DFT results

Formula	System	Theory	Remark	⁴³Ca Fermi-contact hyperfine constant [MHz]	Anisotropic ⁴³Ca hyperfine constant b (A∥ = a + 2b) [MHz]
sapphire (alumina)	Ca-for-Al substitution, charge 0, spin 1/2, about C1 symmetry, nucleus: Ca with 6 O at 2.08 to 2.31 Å, part of the defect, 2.15 Å from the atom with the most spin	DD-PBE0 on HSE06 geometries	the isotropic part lacks core polarization	-12.5	-3.72